Calculated properties

Q: What does HSE06 ΔSCF on r²SCAN+rVV10 geometries give for a C atom (in C6H16HfN2; bonded to 3 H and N; one of 2 alike) of the adsorbed product of the step O-H* + O-Hf(NEtMe)3* → (O)2Hf(NEtMe)2* + HNEtMe (earlier: Hf(NEtMe)4 binds at O-H and loses NEtMe as HNEtMe) on a-SiO2 with OH coverage of 4.1 nm⁻² (surface coverage 0.69 nm⁻²) (remark: its lab check passed, but had no case like this; one small patch, and a learned potential made the glass; the surface is metastable, as it has a lower form; the product may have lower forms)?
A: The C 1s XPS binding energy referred to the vacuum level of the surface before adsorption and calibrated to a single measured peak is 290.97 eV.